First-principles data

SrCd3Al2 [P6/mmm] | MS-PBEl | volume: 23.8 Å3/atom
Ta3Co2Cu3 [P-62m] | DFT (r2SCAN) | volume: 14.0 Å3/atom
Zn2HgTe3 [P1], -1.2% uniaxial strain along [001] | DFT (r2SCAN) | volume: 27.7 Å3/atom
Pb3Zn2S2Te3 [Imm2] | BEEF-vdW | volume: 35.8 Å3/atom